| Crystal | Symmetry | Case | Functional | Undoped Seebeck coefficient at 300 K [μV K⁻¹] |
|---|---|---|---|---|
| InSbTe3 | #160 | temperature: 300, bands: hse06 | Boltzmann transport at a constant relaxation time (r²SCAN's bands fitted to HSE06's, with spin-orbit coupling) | -89 |